compound & space group & system & method & remark & γ_surf [J/m^2] \\
\hline
Fe3Al2Ge & P63/mmc & (10-12) facet & r²SCAN & - & 1.60 \\
Th(TeO3)2 & P21/c & (011) facet & r²SCAN & - & 0.47 \\
ErFeRu & Imma & (110) surface & r²SCAN+rVV10 & - & 2.27 \\
Sc8Sb4Se3 & C2/m & (20-1) facet & r²SCAN & - & 0.55 \\
Ce4Rh12Si & Im-3m & (111) surface & r²SCAN & - & 1.83 \\
MnVTe3 & R-3 & (11-23) surface & r²SCAN+rVV10 & - & 0.47 \\
Ag2SiP2 & I-42d & (111) surface & r²SCAN & perhaps lowered by a distortion & 0.37 \\
Cu3Al4 & Ia-3d & (310) facet & r²SCAN & - & 1.40 \\